Simulation summary

Task: estimate the DFT-r2SCAN result for a Zn atom (bonded to 4 O; 1.74 Å from the defect) at an O vacancy (charge 0; the missing O was bonded to 2 In and 1 Zn; nearest metals Zn at 1.7 Å, In at 1.8 Å, In at 2.2 Å, Zn at 2.7 Å and Zn at 3.1 Å) in amorphous-phase InGaZnO4 (remark: not checked against measurements; a learned potential made the glass; with the core hole its sign may differ).
Answer: initial-state ΔBE(Zn 1s) vs. the Zn mean in the defect-free film 0.42 eV and ΔE_B(Zn 1s, initial state) with respect to the same site in the defect-free cell 0.66 eV